{"formula": "cordierite (Mg₂Al₄Si₅O₁₈)", "case": "(130) surface", "xc": "r2SCAN", "remark": "perhaps lowered by a distortion", "surface energy σ [J/m^2]": 1.40}
{"formula": "SrFeSbO₅ (110)", "sg": "C2/c", "xc": "r2SCAN", "surface energy σ [J/m^2]": 1.26}